Calculated properties

crystal  space group  system  method  remark  result
gaseous B(NH3)  -  name: ammineboron  binary-encounter-Bethe (BEB) theory on G0W0 levels//ωB97X-D3(BJ)  not checked against measurements  total electron-impact ionization cross section at 50 eV 6.60 Å²; total electron-impact ionization cross section at 70 eV 6.58 Å²; total electron-impact ionization cross section at 100 eV 6.12 Å²; total electron-impact ionization cross section at 200 eV 4.60 Å²; total electron-impact ionization cross section at 500 eV 2.61 Å²; total electron-impact ionization cross section at 1000 eV 1.56 Å²
As_S-doped HfS$_{2}$ (P-3m1) at 5.56% site fraction, 1.7×10²¹ As/cm³  -  layered bulk, periodic dopants (q = 0), undoped r2SCAN+rVV10 cell, w/o SOC  HSE06 on r2SCAN+rVV10 geometries  not checked against measurements; the valence band edge is ill-defined  calculated mean energy of the lowest minority-spin impurity band in the gap (above the valence band edge) 0.12 eV; calculated bottom of the lowest minority-spin impurity band in the gap (above the valence band edge) -0.15 eV; calculated top of the lowest minority-spin impurity band in the gap (above the valence band edge) 0.32 eV; filling of the lowest minority-spin impurity band in the gap 100 %; share on As of the lowest minority-spin impurity band in the gap 31 %; share on As's neighbors of the lowest minority-spin impurity band in the gap 19 %
GaAs  -  titanium interstitial (Ti$_{\mathrm{i}}$), defect charge +1, spin moment 3 μ$_{B}$, concentration 1·10²⁰ cm⁻³, neglecting scattering by free electrons and holes  PBEsol (partly with r2SCAN force constants) + T-matrix and Boltzmann transport  the same calculation in r2SCAN missed its lab check on dopants that give free carriers; the defect's scattering is probably a little low; leaves out scattering by the defect's spin or reorientation  mean phonon-defect scattering rate (0.5 THz) 0.025 ns⁻¹; mean phonon-defect scattering rate (1 THz) 0.54 ns⁻¹; mean phonon-defect scattering rate (1.5 THz) 8.1 ns⁻¹; mean phonon-defect scattering rate (2 THz) 62 ns⁻¹; mean phonon-defect scattering rate (3 THz) 69 ns⁻¹; mean phonon-defect scattering rate (4 THz) 150 ns⁻¹
O_i near the a-SiO$_{2}$/a-InGaZnO$_{4}$ interface  -  a-InGaZnO$_{4}$, distance to interface 1: 4.7 Å, bonded neighbors at q = +2: 1 In, 1 O, 1 Zn, at q = -2: 1 Ga, 1 In, 1 Zn  TASK  one site in one model; the glass itself may hold the carrier; not converged with the cell's size; the same calculation in HSE06 missed its lab check  transition level above valence band of amorphous InGaZnO4 (0/-2) 0.95 eV
substitutional La on the Ta site in amorphous TaC  -  mean across local environments, one per site  PBEsol on r2SCAN geometries  not checked against measurements; a learned potential made the glass  substitution energy (against bulk La and bulk Ta) 1.61 eV
gaseous TiH(vinyl)3  -  name: hydridotrivinyltitanium  ωB97M-V without VV10//ωB97X-D3(BJ)  -  dipole moment 0.27 D
amorphous oxide with a metal composition of In:Ga:Zn = 5:1:6  -  In atom (neighbours O at 1.99, 2.03, 2.07 and 2.16 Å; nearest metal Zn at 3.16 Å; 2.38 Å from the defect) at an O vacancy (charge +2; the missing O was bonded to 3 In and 1 Ga; nearest metals In at 2.4 Å, In at 2.5 Å, Ga at 2.6 Å, In at 2.8 Å and Zn at 3.4 Å)  DFT-r2SCAN  not checked against measurements; a learned potential made the glass; without the cell's charged background, about 0.2 eV higher per unit of positive charge; with the core hole its sign may differ  initial-state In 1s binding-energy shift (relative to its element's mean in the defect-free film) 0.09 eV; initial-state In 1s binding-energy shift (relative to the same atom without the defect) 0.60 eV
alpha-Al2O3  R-3c  Hf on Al's site next to Mg on Al's site, charge +1, spin 1/2, about C1 symmetry, nucleus: Hf with 6 O at 1.97 to 2.14 Å, part of the defect, 4.34 Å from the atom with the most spin  DD-PBE0 on HSE06 geometries  the isotropic part lacks core polarization  isotropic ¹⁷⁷Hf hyperfine coupling a 0.15 MHz; axial ¹⁷⁷Hf hyperfine coupling b (A∥ = a + 2b) 0.20 MHz